Simulation summary

RPBE gives Cd7S2Se5 in Immm (Immm order with 29% unlike pairs) a relative energy taking the Immm atomic ordering with 48% unlike-species pairs as zero of -0.123 meV atom⁻¹.

GGA-PBEsol gives Sc5In2N7 in Immm (ordered, space group Immm, 43% unlike pairs) a relative energy taking the Immm atomic ordering with 48% unlike-species pairs as zero of 0.434 meV atom⁻¹.